DFT results

With HSE, we obtain for Mn6O11F (P1) a highest Mn on-site moment magnitude within atom-centered spheres of 3.23 μB.